Within ωB97X-D3(BJ), the gas-phase oxidative addition Ir(EtCp)(CO) + SiH2Cl2 → Ir(SiH2Cl)(EtCp)Cl(CO) is found to have a Hirshfeld charge on the Ir in the first reactant of 0.02 e, a Si-Cl distance (reacting bond in the second reactant) of 2.04 Å, a Si-Cl Mayer bond order (reacting bond in the second reactant) of 1.18 and a Hirshfeld charge on the Si in the second reactant of 0.35 e.